Within r²SCAN, an O vacancy near the interface of nitrided SiO2 on the polar faces of 4H-SiC (4.3 Å into the amorphous SiO2 from interface 2, the C face, (000-1), of 4H-SiC against nitrided SiO2, at a site bonded to 2 Si) (remark: one site in one model; one charge is only metastable; not converged with the cell's size; the same calculation in HSE06 missed its lab check) is found to have an E(+2/0) − E$_V$ in terms of the 4H-SiC valence band edge of -0.24 eV.